Calculated properties

According to LDA (VWN), B1 ZnO (+3.6% shear strain between [110] and [001]) has a calculated smallest direct gap of 2.102 eV. In experiments on unstrained ZnO (P63mc), the band gap is 3.2 eV (bulk).
According to DFT-HSE06, Ga$_{2}$B$_{3}$P$_{5}$ (space group Imm2, No. 44) has a calculated smallest direct gap of 0.886 eV and a hole mass (harmonic mean over directions) of 0.344 m_e.
According to DFT-HSE06, AlSiP (space group P3m1, No. 156) (-3% biaxial strain in the (0001) plane) has a calculated smallest direct gap of 2.888 eV.
According to DFT-HSE06, AlSb (space group P42/mnm) has a calculated smallest direct gap of 1.565 eV. As measured, AlSb (F-43m) has a smallest direct gap of 2.22 eV (single crystal, 300 K, p-type, electroreflectance).